Simulation summary

According to r2SCAN meta-GGA, SiO₂ in I4̄2d (element: O) has an electric field gradient Vzz at the O site of 9.20 10²¹ V/m², an EFG asymmetry parameter η at O of 0.18, a ¹⁷O QCC of 5.70 MHz and a highest ¹⁷O NQR frequency of 1.70 MHz.